At the mBEEF level, Sc3S (R-3c) shows a calculated E_gap of 0.00 eV.
At the LDA level, TiSi3NbC5 (P3m1) shows a DOS within ~0.2 eV of EF of 0.320 states/eV per atom.
At the r²SCAN level, NiPd2WGe2 (P-4m2) (at 6 GPa) shows a DOS within ~0.2 eV of EF of 0.952 states/eV per atom.
According to MACE-MPA-0 (machine-learned potential), Ni5Co2Fe3 (P3m1) has a K0 of 173 GPa.
Experiment gives unstrained CuYO2 (phase not stated) an optical gap of 3.5 eV. According to GW (G0W0 from PBE), delafossite CuYO2 (R-3m) (+2.4% biaxial strain in the (10-10) plane) has a calculated E_gap of 3.73 eV.
According to HSE, Ta4Hf3N7 (C2/m) has a calculated E_gap of 0.00 eV.
According to GGA-PBEsol, Pt4Pd4Mg (I4/mmm) has a DOS within ~0.2 eV of EF of 1.180 states/eV per atom.
According to r²SCAN+D4, UCs2O2Cl4 (C2/m) (+2.25% biaxial strain in the (001) plane) (remark: doubtful) has a reciprocal of the direction-averaged inverse hole effective mass of 5.664 m0.